Computed values

Compound & Symmetry & Method & Energy spacing of the two uppermost valence bands [eV] \\
\hline
Rb₂NaLuBr₆ & Fm-3m, no. 225 & r2SCAN+rVV10 & 0.00 \\
C7H2N4O4 & P21/c & r2SCAN+rVV10 & 0.00 \\
montebrasite (LiAl(PO₄)(OH)) & - & r²SCAN & 0.14 \\
Cs2AgTaS4 & Fddd & r2SCAN+rVV10 & 0.00 \\